crystal  symmetry  theory  result
RhPtCu2  C2/m  DFT-r2SCAN  zz component of the Pt electric-field-gradient tensor in its principal axis system 2.30 ×10²¹ V/m²; asymmetry parameter η of the Pt EFG tensor 0.44
Pt2Cu5Ge  Pbam  DFT-r2SCAN  zz component of the Pt electric-field-gradient tensor in its principal axis system -10.1 ×10²¹ V/m²; asymmetry parameter η of the Pt EFG tensor 0.40
Ba3AuIn3  C2/m  DFT-r2SCAN  zz component of the Au electric-field-gradient tensor in its principal axis system -25.5 ×10²¹ V/m²; asymmetry parameter η of the Au EFG tensor 0.46; abs(CQ) for Au 338 MHz; highest Au NQR frequency 175 MHz
RhPt2B  Pmmn  DFT-r2SCAN  zz component of the Pt electric-field-gradient tensor in its principal axis system 8.40 ×10²¹ V/m²; asymmetry parameter η of the Pt EFG tensor 0.12
Ti3Ir2Pt  P4/mmm  DFT-r2SCAN  zz component of the Ir electric-field-gradient tensor in its principal axis system 10.1 ×10²¹ V/m²; asymmetry parameter η of the Ir EFG tensor 0.00; abs(CQ) for Ir 199 MHz; highest Ir NQR frequency 99.5 MHz
GdPt3  Pm-3m  DFT-r2SCAN  zz component of the Pt electric-field-gradient tensor in its principal axis system -10.8 ×10²¹ V/m²; asymmetry parameter η of the Pt EFG tensor 0.00
AgAuF4  I4/mcm  DFT-r2SCAN  zz component of the Ag electric-field-gradient tensor in its principal axis system 0.56 ×10²¹ V/m²; zz component of the Au electric-field-gradient tensor in its principal axis system -20.3 ×10²¹ V/m²; asymmetry parameter η of the Au EFG tensor 0.04; abs(CQ) for Au 268 MHz; highest Au NQR frequency 134 MHz
Ba3Pt2Zn9  Immm  DFT-r2SCAN  zz component of the Pt electric-field-gradient tensor in its principal axis system 24.5 ×10²¹ V/m²; asymmetry parameter η of the Pt EFG tensor 0.04
Pt5InTe  P4/mmm  DFT-r2SCAN  zz component of the Te electric-field-gradient tensor in its principal axis system 2.85 ×10²¹ V/m²
Zr6PdPt  I4/mmm  DFT-r2SCAN  zz component of the Pt electric-field-gradient tensor in its principal axis system -14.2 ×10²¹ V/m²; asymmetry parameter η of the Pt EFG tensor 0.00
MnIrZn4  Cmcm  DFT-r2SCAN  zz component of the Ir electric-field-gradient tensor in its principal axis system -13.4 ×10²¹ V/m²; asymmetry parameter η of the Ir EFG tensor 0.04
LaPtGeSi2  I4mm  DFT-r2SCAN  zz component of the La electric-field-gradient tensor in its principal axis system 0.32 ×10²¹ V/m²; abs(CQ) for La 1.62 MHz; highest La NQR frequency 0.347 MHz; zz component of the Pt electric-field-gradient tensor in its principal axis system 1.18 ×10²¹ V/m²; asymmetry parameter η of the Pt EFG tensor 0.00
BaCa2Au2  I4/mmm  DFT-r2SCAN  zz component of the Au electric-field-gradient tensor in its principal axis system -19.9 ×10²¹ V/m²; asymmetry parameter η of the Au EFG tensor 0.00; abs(CQ) for Au 263 MHz; highest Au NQR frequency 132 MHz
Ba4Pd2Pt  I-42d  DFT-r2SCAN  zz component of the Pt electric-field-gradient tensor in its principal axis system -11.3 ×10²¹ V/m²; asymmetry parameter η of the Pt EFG tensor 0.00
La2IrAu  P21/m  DFT-r2SCAN  zz component of the Ir electric-field-gradient tensor in its principal axis system -27.3 ×10²¹ V/m²; asymmetry parameter η of the Ir EFG tensor 0.03; abs(CQ) for Ir 539 MHz; highest Ir NQR frequency 269 MHz; zz component of the Au electric-field-gradient tensor in its principal axis system 23.8 ×10²¹ V/m²; asymmetry parameter η of the Au EFG tensor 0.79
SrHgAl  Imm2  DFT-r2SCAN  zz component of the Hg electric-field-gradient tensor in its principal axis system 45.2 ×10²¹ V/m²; asymmetry parameter η of the Hg EFG tensor 0.15; abs(CQ) for Hg 423 MHz; highest Hg NQR frequency 212 MHz
LaGd2Mg3Pd2Au  Amm2  DFT-r2SCAN  zz component of the La electric-field-gradient tensor in its principal axis system 0.75 ×10²¹ V/m²; abs(CQ) for La 3.75 MHz; highest La NQR frequency 0.732 MHz
Ir4SiP  P4/mmm  DFT-r2SCAN  zz component of the Ir electric-field-gradient tensor in its principal axis system 2.77 ×10²¹ V/m²; asymmetry parameter η of the Ir EFG tensor 0.96; abs(CQ) for Ir 54.7 MHz; highest Ir NQR frequency 31.3 MHz
V2Ni5Pt2  P-1  DFT-r2SCAN  zz component of the Pt electric-field-gradient tensor in its principal axis system 5.55 ×10²¹ V/m²; asymmetry parameter η of the Pt EFG tensor 0.76
Ca3PtZn  P21/c  DFT-r2SCAN  zz component of the Pt electric-field-gradient tensor in its principal axis system -19.5 ×10²¹ V/m²; asymmetry parameter η of the Pt EFG tensor 0.88
Zr4PtCu  P4/mmm  DFT-r2SCAN  zz component of the Pt electric-field-gradient tensor in its principal axis system -20.1 ×10²¹ V/m²; asymmetry parameter η of the Pt EFG tensor 0.00
Rb3HgMn2Cl9  P-3m1  r2SCAN+U+rVV10  zz component of the Hg electric-field-gradient tensor in its principal axis system -0.77 ×10²¹ V/m²; asymmetry parameter η of the Hg EFG tensor 0.00; abs(CQ) for Hg 7.20 MHz; highest Hg NQR frequency 3.60 MHz
FeIrPd  P4/nmm  DFT-r2SCAN  zz component of the Ir electric-field-gradient tensor in its principal axis system 3.09 ×10²¹ V/m²; asymmetry parameter η of the Ir EFG tensor 0.64; abs(CQ) for Ir 60.9 MHz; highest Ir NQR frequency 32.4 MHz
Ba2PtGe3  Fmmm  DFT-r2SCAN  zz component of the Pt electric-field-gradient tensor in its principal axis system 31.7 ×10²¹ V/m²; asymmetry parameter η of the Pt EFG tensor 0.02
RhPdPt4  Fddd  DFT-r2SCAN  zz component of the Rh electric-field-gradient tensor in its principal axis system -1.17 ×10²¹ V/m²; asymmetry parameter η of the Pd EFG tensor 0.05
MnCoGa2  I4/mmm  DFT-r2SCAN  zz component of the Co electric-field-gradient tensor in its principal axis system 7.69 ×10²¹ V/m²
Mg3IrIn3  P63/mmc  DFT-r2SCAN  zz component of the Ir electric-field-gradient tensor in its principal axis system -7.09 ×10²¹ V/m²; asymmetry parameter η of the Ir EFG tensor 0.00
OsGa3  P42/mnm  DFT-r2SCAN  zz component of the Os electric-field-gradient tensor in its principal axis system -4.91 ×10²¹ V/m²; asymmetry parameter η of the Os EFG tensor 0.10; abs(CQ) for Os 102 MHz; highest Os NQR frequency 51.1 MHz
RbHg2TiBr8  P-1  r2SCAN+U+rVV10  zz component of the Hg electric-field-gradient tensor in its principal axis system -31.5 ×10²¹ V/m²; asymmetry parameter η of the Hg EFG tensor 0.60
ZrPd6Au  P4/mmm  DFT-r2SCAN  zz component of the Au electric-field-gradient tensor in its principal axis system 1.62 ×10²¹ V/m²; asymmetry parameter η of the Au EFG tensor 0.00
TiNi2Au  Pmmn  DFT-r2SCAN  zz component of the Au electric-field-gradient tensor in its principal axis system 18.5 ×10²¹ V/m²; asymmetry parameter η of the Au EFG tensor 0.27; abs(CQ) for Au 244 MHz; highest Au NQR frequency 124 MHz
K2RhOs3O12  R-3m  DFT-r2SCAN  zz component of the Os electric-field-gradient tensor in its principal axis system 17.8 ×10²¹ V/m²; asymmetry parameter η of the Os EFG tensor 0.88; abs(CQ) for Os 371 MHz; highest Os NQR frequency 208 MHz